{"formula": "SiH₂CH₃/PtSi(011) (b < a < c setting, Si-terminated) with 6.3 Cl/nm² preadsorbed", "case": "slab cell with a surface area of 1.58 nm²", "xc": "rev-vdW-DF2", "remark": "the surface itself rearranges", "shortest interfacial Si–Pt bond, adsorbate Si to surface Pt [Å]": 2.47, "intra-adsorbate C–H bond length [Å]": 1.10, "intra-adsorbate C–Si bond length [Å]": 1.88, "intra-adsorbate Si–H bond length [Å]": 1.49}